* CdTa2N3 (P63/mcm): r2SCAN bulk elastic modulus 280 GPa
* InAsSe (Pnma): optB86b-vdW average volume per atom 26.7 Å³/atom
* intermetallic Er2PtAu (Pmc21, #26): r2SCAN average volume per atom 22.0 Å³/atom
* silver magnesium aluminum telluride AgMg2AlTe4 (I-42m, #121), carriers: electrons: full matrix elements in PBEsol, on HSE06's bands mobility of electrons from a full-matrix-element calculation 660 cm² V⁻¹ s⁻¹